Computed values

Q: What does r2SCAN with HSE06 band edges give for a lithium antisite on the gallium site (Li(Ga)) in GaLiK2F6 in Fm-3m, cubic (remark: further charges may be stable)?
A: The emission FWHM at 300 K for electron capture in charge state -1 is 1.02 eV.

Task: estimate the r2SCAN+rVV10 result for a chemically disordered alloy of MoS1.5Te0.5 in P6_3/mmc, hexagonal.
Answer: volume per atom 20 Å3/atom

Task: estimate the HSE result for S on O's site next to a vacancy of O in beta-Ga2O3 in C2/m.
Answer: binding energy (S(O)²⁺ + V(O)²⁺ → (S(O)-V(O))⁴⁺, energy released on pairing) -0.33 eV, binding energy (S(O)⁰ + V(O)²⁺ → (S(O)-V(O))²⁺, energy released on pairing) 0.55 eV and binding energy (S(O)⁰ + V(O)⁰ → (S(O)-V(O))⁰, energy released on pairing) 0.07 eV

Q: What does r2SCAN+rVV10 with HSE06 band edges give for nitrogen substituting for tellurium (N(Te)) in Bi3LaTe6 in P2_1/m, monoclinic (crystallographic site 2e, x/a = 0.97, y/b = 0.25, z/c = 0.11)?
A: The acceptor ionization energy (−/0) is 0.01 eV and the trap depth Ec − Et (−/0) is 1.12 eV.